| Formula | Symmetry | Method | Average distance between each C atom and its closest neighbour [angstrom] | Average distance between each Ge atom and its closest neighbour [angstrom] |
|---|---|---|---|---|
| monoclinic Si₈Ge₃C | #6 | DFT (PBEsol) | 1.916 | 2.135 |